Calculated properties

| formula | symmetry | case | functional | remark | CBM effective mass [m_0] |
|---|---|---|---|---|---|
| PbBi2ZrO6 | R3, no. 146 | - | PW91 | doubtful | 0.83 |
| ordered Hf0.25Zr0.75S2 | I-42m, no. 121 | at 1 GPa | DFT-r2SCAN | - | 0.31 |
| KScHf2O6 | I-42m, no. 121 | - | LAK | doubtful | 5.92 |
| Ca2Mg4PBi3 | Cm | - | DFT (LDA) | - | 0.09 |
| pyrochlore Y2Ge2O7 | Fd-3m, no. 227 | +2.4% uniaxial strain along [111], other dimensions held | DFT-PBE | - | 0.30 |
| K2TaNbO6 | P4/mmm | +1.8% shear strain between [001] and [100] | DFT-PBE | doubtful | 0.39 |
| ZnSn2GeO4 | Cm, no. 8 | - | rev-vdW-DF2 | - | 0.97 |
| Ruddlesden-Popper Sr2SnO4 | I4/mmm | - | DFT-r2SCAN | - | 0.36 |
| GeSn2N4 | P21/m | - | r²SCAN+D3(BJ) | - | 0.15 |
| ordered InGa0.5Al0.5O3 | Cm, no. 8 | - | DFT-PBE | - | 0.22 |
| ordered In0.5Ga0.375Al0.125N | Pm, no. 6 | -1% biaxial strain in the (001) plane | DFT-PBE | - | 0.08 |
| ordered W0.5Mo0.5S0.75Se1.25 | Cm, no. 8 | +1% biaxial strain in the (100) plane | optB88-vdW | - | 0.58 |
| ordered MgS0.875Se0.125 | P3m1, no. 156 | +1% uniaxial strain along [0001], other dimensions held | DFT-PBE | - | 0.25 |
| ordered Mg0.5Zn0.5SiAs2 | I-4, no. 82 | -1.2% uniaxial strain along [110] | DFT-PBEsol | doubtful | 0.18 |
| SnPbCl4 | P2/m, no. 10 | - | PBE+rVV10L | - | 0.54 |
| ordered Ga0.4Al0.6P0.6As0.4 | Cm, no. 8 | -3% biaxial strain in the (100) plane | DFT-PBE | - | 0.35 |